## CsIn5S8 (space group C2/m), (101) surface
r2SCAN meta-GGA results
surface energy: 0.32 J/m²